Computed values

formula	symmetry	case	method	remark	result
amorphous Si3N4 with 4.3 NH2 and 4.3 NH per nm²	-	reaction N-H* + SiCl4 → N-SiCl3* + HCl, 1.16 nm² cell	HSE06-D3(BJ)//r²SCAN+rVV10	not checked against measurements; its edge-sharing tetrahedra may be unusually reactive; one patch of a glass that a learned potential made; the adsorbed by-product has given its proton to another atom; the slab has a lower form	reaction energy before product desorption, relative to the separated reactants -2.12 eV; E$_{des}$ of the gaseous product 1.38 eV
surface of amorphous HfO$_{2}$, initially clean, on which O atoms at an areal density of 5.0 nm⁻² have each been replaced with 2 Cl	-	lateral cell area of 1.20 nm²	r²SCAN+rVV10	a rebuilt layer, which a real surface needn't reach; from a provisional projection; one patch of a glass that a learned potential made	avg. ICOHP (Hf–O back bonds, intact), before modification, surface Hf binding 1 added Cl -4.09 eV; back-bond strength as mean ICOHP after modification, intact Hf–O bonds of surface Hf bonded to 1 added Cl -4.58 eV
isolated Zr⁰–Cd⁰ atom pair	-	lowest state found, a positive value means Cd is the positive end of the dipole	scalar-relativistic r²SCAN	-	net electric dipole at a pair distance of 0.7 Å -4.66 D; net electric dipole at a pair distance of 0.8 Å -4.01 D; net electric dipole at a pair distance of 0.9 Å -4.29 D; net electric dipole at a pair distance of 1 Å -4.84 D; net electric dipole at a pair distance of 1.1 Å -5.36 D; net electric dipole at a pair distance of 1.2 Å -5.73 D
the second transition state in the aqueous cleavage of the Ge-H bond of Ge(SiH3)2F-H (a cluster model of SiGe) by F⁻	-	3 further explicit waters, etchant at 1 mol/L, associative path; at this point: Ge-F forms, Ge-H breaks and 2 H transfers	B3LYP-D4/C-PCM	-	Ge–H distance to the leaving group 1.991 Å; modulus of the imaginary frequency ω$_{i}$ 959 cm-1
2H-MoS$_{2}$ (P63/mmc) containing 2.3×10²¹ cm⁻³ substitutional Br_S defects (6.25% of S sites)	-	bulk layered host at its undoped r2SCAN+rVV10 lattice constants, regularly spaced neutral dopants, without spin-orbit effects	TASK on r²SCAN+rVV10 geometries	not checked against measurements; its carriers are neither clearly free nor bound	calculated average majority-spin in-gap impurity band energy relative to the VBM 1.02 eV; calculated onset of the in-gap majority-spin impurity band (VBM set to zero) 0.62 eV; calculated majority-spin in-gap impurity band maximum above the valence band edge 1.47 eV; occupied fraction of the impurity-derived majority-spin gap states 72 %; Br contribution to the majority-spin impurity band in the band gap 10 %; combined contribution of the sites adjacent to the Br dopant to the spin-majority defect band in the gap 74 %
amorphous multicomponent oxide with In, Ga and Zn cations in a mole ratio of 1:4:1	-	O atom (of those within 4 Å) whose 1s level changes most at interstitial H (charge -1)	HSE06 ΔSCF on r²SCAN geometries	not checked against measurements; a learned potential made the glass; some sites include a lasting rearrangement of the glass; most sites probably have a lower form	dispersion (1 s.d.) of oxygen 1s core-level shifts among 8 sites 0.52 eV
AlN in the NaCl (B1) structure containing 25% magnesium and 25% zirconium on the metal sites	-	fully relaxed, single Al$_{24}$Mg$_{12}$Zr$_{12}$N$_{48}$ SQS	DFT (PBEsol)	the same calculation in r2SCAN+rVV10 missed its lab check	total energy relative to the wurtzite structure -17.5 meV per formula unit
InGaZnO4	P2/m	Tc on Ga's site, Ga and Zn ordered in rows, charge +2, spin 1, about Cs symmetry, nucleus: Ga with 4 O at 1.85 to 1.90 Å, 3.26 Å from the atom with the most spin	HSE06 hybrid DFT	the isotropic part lacks core polarization	⁶⁹Ga A-tensor eigenvalue of least magnitude 21.1 MHz; middle principal value of A(⁶⁹Ga) by magnitude 21.4 MHz; ⁶⁹Ga A-tensor eigenvalue of largest magnitude 25.7 MHz
gaseous TiCl3(NH2)	-	name: amidotrichlorotitanium	CCSD(T)//ωB97X-D3(BJ)	not checked against measurements	IE_v 10.52 eV; ionization energy (adiabatic) 9.85 eV; vertical electron affinity (VEA) 1.62 eV; EA_ad 2.14 eV
NbSi2	P6222	Nb-Si divacancy	PBEsol + transition-state theory with r²SCAN vibrations	the same calculation in r2SCAN missed its lab check on diffusion in compounds; a lower path may exist	log₁₀ of the defect's own diffusivity parallel to c (cm²/s, not multiplied by defect concentration) at 300 °C -22.3
the gas-phase dissociation SiMe2(SMe)⁺ → SiMe(SMe)⁺ + CH3	-	-	ωB97M-V//ωB97X-D3(BJ)	not checked against measurements	dissociation energy D_0 4.12 eV
gas-phase dissociative electron attachment e⁻ + GaH2(OtBu) → GaH(OtBu)⁻ + H	-	-	r²SCAN-D4//ωB97X-D3(BJ)	not checked against measurements	0 K thermochemical threshold energy 1.78 eV